1. adsorbed O3 on a-Si2N2O with coverages of 1.7 nm⁻² NH2, 3.4 nm⁻² OH and 3.4 nm⁻² NH, coverage 0.85 per nm², intact: HSE06-D3//r2SCAN+rVV10 (remark: not checked against measurements; the gap nearly closes, so it's sensitive to the cell and method; one small patch, and a learned potential made the glass; the surface is metastable, as it has a lower form; at best metastable, as a reacted form is lower in r2SCAN+rVV10) adsorbate binding energy Eb (more negative = stronger binding) -0.27 eV
2. atomic Cl adsorbed on TiN(111), with a full layer of O in the places of the next N, and H on one O in three, coverage 1.08 per nm²: rev-vdW-DF2 (remark: not checked against measurements; an idealized termination; a bond of the surface opens) adsorbate binding energy Eb (more negative = stronger binding) -2.69 eV, adsorption energy E_ads, with ½ E(Cl2) as the adsorbate reference -1.27 eV
3. octafluorocyclobutane adsorbed on bare Ge(100), with buckled dimers (p(2×2)), coverage 0.78 per nm², intact: HSE06-D3//r2SCAN+rVV10 (remark: the same calculation in r2SCAN+rVV10 missed its lab check) adsorbate binding energy Eb (more negative = stronger binding) -0.35 eV
4. RuO4/RuAl(100) (Al-terminated): RPBE//rev-vdW-DF2 (remark: the same calculation in rev-vdW-DF2 missed its lab check; the surface itself rearranges) adsorption energy ΔE_ads (exothermic negative) -6.24 eV, formation energy E_f with respect to solid ruthenium and gaseous H2O and H2 -0.26 eV
5. disilazane adsorbed on α-cristobalite SiO2(101) with 4.9 single silanols per nm², coverage 0.61 per nm², intact: RPBE-D3//r2SCAN+rVV10 (remark: the same calculation in r2SCAN+rVV10 missed its lab check) adsorbate binding energy Eb (more negative = stronger binding) -0.60 eV
6. Hf(OMe)4 adsorbed on Si(100)-(2×1), with one OH and one H on each dimer, and every OH on the same side of the row, coverage 0.85 per nm², intact: ωB97M-V//r2SCAN+rVV10 (remark: not checked against measurements; counts from the monomer, though the vapour can be largely dimers) adsorbate binding energy Eb (more negative = stronger binding) -1.27 eV
7. MeOH adsorbed on bare anatase TiO2(101), coverage 0.86 per nm², intact: rev-vdW-DF2//r2SCAN+rVV10 adsorbate binding energy Eb (more negative = stronger binding) -1.02 eV
8. Ti(N(CH3)2)4 adsorbed on Al-terminated γ-TiAl(110): r2SCAN+rVV10//rev-vdW-DF2 (remark: the same calculation in rev-vdW-DF2 missed its lab check; the slab's lower magnetic state isn't used) adsorption energy ΔE_ads (exothermic negative) -1.76 eV, ΔEf [Ti(s), CH4(g), NH3(g), H2(g) reference] 4.92 eV
9. GaMe3 adsorbed on fluorinated monoclinic HfO2(001), with 7.6 bridging F per nm², coverage 0.95 per nm², intact: r2SCAN+rVV10 (remark: not checked against measurements; one of several forms of this termination; the surface is metastable, as it has a lower form) adsorbate binding energy Eb (more negative = stronger binding) -1.14 eV
10. CH3CN adsorbed on CoSi(100) exposing both Co and Si atoms: optB88-vdW//rev-vdW-DF2 (remark: the same calculation in rev-vdW-DF2 missed its lab check) adsorption energy ΔE_ads (exothermic negative) -1.27 eV, formation energy taking CH4(g), NH3(g) and H2(g) as reference states 2.03 eV
11. C2H4 adsorbed on 4H-SiC(0001), with one OH on each top Si atom, coverage 1.02 per nm², intact: HSE06-D3//r2SCAN+rVV10 (remark: not checked against measurements; an idealized termination) adsorbate binding energy Eb (more negative = stronger binding) -0.22 eV
12. CH4 adsorbate on a clean CoSi2(111) substrate ending in a Si/Co/Si trilayer, coverage 0.91 per nm², intact: vdW-DF2 (remark: not checked against measurements) adsorbate binding energy Eb (more negative = stronger binding) -0.13 eV
13. MoO2Cl2(ads) on clean Ru(0001), coverage 0.99 per nm², intact: rev-vdW-DF2 (remark: the same calculation in r2SCAN+rVV10 missed its lab check; partly dissociated, with a bond stretched by over 18%; at best metastable, as a reacted form is lower in r2SCAN+rVV10) adsorbate binding energy Eb (more negative = stronger binding) -3.21 eV
14. PH3 on GaN(0001), top Ga atoms three-quarters OH-terminated and one-quarter H2O-terminated, coverage 0.95 per nm², intact: r2SCAN+rVV10 (remark: not checked against measurements; the slab has an unscreened polarization field; the surface is metastable, as it has a lower form) adsorbate binding energy Eb (more negative = stronger binding) -0.29 eV
15. SiF4 adsorbed on bare W(110), coverage 0.88 per nm², intact: r2SCAN+rVV10 (remark: this method missed its lab check; partly dissociated, with a bond stretched by over 18%; at best metastable, as a reacted form is lower in r2SCAN+rVV10) adsorbate binding energy Eb (more negative = stronger binding) -0.92 eV
16. MoO2Br adsorbed on Mo(110) with an O precoverage of 10.7 nm⁻², 1.12 nm² cell: r2SCAN+rVV10//rev-vdW-DF2 (remark: the same calculation in rev-vdW-DF2 missed its lab check on clean surfaces; the layer rearranges into a higher form than its reference, and a lower one may exist; the layer has a lower arrangement that the search missed) adsorption energy ΔE_ads (exothermic negative) -4.30 eV
17. WF6 adsorbed on a β-Si3N4(0001) surface terminated with 6.0 NH2 nm⁻² and 6.0 NH nm⁻², coverage 0.67 per nm², intact: RPBE-D3//r2SCAN+rVV10 (remark: not checked against measurements) adsorbate binding energy Eb (more negative = stronger binding) -0.74 eV
18. N2 on Mo/N-terminated β-Mo2N(001): optB88-vdW//rev-vdW-DF2 (remark: the same calculation in rev-vdW-DF2 missed its lab check) adsorption energy ΔE_ads (exothermic negative) -1.38 eV, formation energy ΔEf with respect to gaseous NH3 and H2 0.17 eV
19. SiCl2(ads) on clean Rh(111), coverage 1.01 per nm², intact: r2SCAN+rVV10 (remark: this method missed its lab check; at best metastable, as a reacted form is lower in r2SCAN+rVV10) adsorbate binding energy Eb (more negative = stronger binding) -3.97 eV
20. MeOH adsorbed on amorphous InGaZnO4 with 6.9 OH per nm², coverage 0.86 per nm², intact: HSE06-D3//r2SCAN+rVV10 (remark: not checked against measurements; one small patch, and a learned potential made the glass; the surface is metastable, as it has a lower form; at best metastable, as a reacted form is lower in r2SCAN+rVV10) adsorbate binding energy Eb (more negative = stronger binding) -0.90 eV
21. EtCOOH adsorbed on diamond(100)-(2×1), with one H on each dimer atom, coverage 0.99 per nm², intact: HSE06-D3//r2SCAN+rVV10 (remark: not checked against measurements) adsorbate binding energy Eb (more negative = stronger binding) -0.35 eV
22. SiHMe3 adsorbed on Si0.5Ge0.5(100)-(2×1), with one Cl on each dimer atom, coverage 0.82 per nm², intact: HSE06-D3//r2SCAN+rVV10 (remark: not checked against measurements; one random arrangement of the alloy) adsorbate binding energy Eb (more negative = stronger binding) -0.32 eV
23. H2 adsorbed on IrAl(110) exposing both Al and Ir atoms: r2SCAN+rVV10//rev-vdW-DF2 (remark: the same calculation in rev-vdW-DF2 missed its lab check) adsorption energy ΔE_ads (exothermic negative) -0.04 eV
24. CH3OH adsorbed on Ir(111) with an F precoverage of 13.6 nm⁻², 1.03 nm² cell: rev-vdW-DF2 (remark: this method missed its lab check on clean surfaces) adsorption energy ΔE_ads (exothermic negative) -1.97 eV, shift in adsorption energy vs. the clean surface (positive if weaker) -1.27 eV